Calculated properties

compound  space group  system  measured  functional  result
NaOH·2H2O  Pmm2  -  -  r2SCAN+rVV10, averaged at 300 K  average effective mass of holes 2.97 m0
Sr2Cu3O4Br2  I4/mmm  -  -  r²SCAN  formation energy from the elements -1.67 eV atom⁻¹
LiTiF5  P4/n  -  -  r2SCAN+rVV10  formation energy from the elements -3.56 eV atom⁻¹
YSiTe3  R-3  -  -  r2SCAN+rVV10  cell volume per atom 33.1 Å³ per atom
CaNpAl4  F-43m  -  -  r²SCAN  formation energy from the elements -0.34 eV atom⁻¹
MgMnTi2O6  R3  -  -  PBEsol+DMFT at 600 K, paramagnetic  maximum instantaneous local moment along a single axis (DMFT) 4.81 Bohr magnetons; maximum single-axis long-lived local moment of the paramagnetic phase from DMFT 4.8 Bohr magnetons; DMFT band gap in the paramagnetic phase 2.7 eV
RbS  P3121  -  -  r2SCAN+rVV10  formation energy from the elements -1.06 eV atom⁻¹
BaRu2O4  P21/m  no spin  -  r²SCAN  formation energy from the elements -1.52 eV atom⁻¹
LiInSiTe4  I-4  -  -  r²SCAN  cell volume per atom 34.3 Å³ per atom
La2Zn15Ga2  R-3m  -  -  r²SCAN  mass per unit volume 7.43 g/cc; cohesive energy per atom 2.17 eV atom⁻¹; DOS(EF) 0.21 per eV per atom
MgIn2S4  Fd-3m  -  density = 4.132 g/cm³ (spinel, X-ray density)  r²SCAN  mass per unit volume 4.03 g/cc; decomposition energy ΔEd (compound minus competing phases) -19 meV/atom; cohesive energy per atom 3.66 eV atom⁻¹
UO2(OH)2·H2O  Ima2  -  -  HSE06  theoretical minimum direct band gap 4.00 eV